DFT results

| Compound | Space group | Theory | Heat of formation [eV per atom] |
|---|---|---|---|
| CuAu-ordered Ga2SbAs | P-4m2 | HSE06+D3 | -0.27 |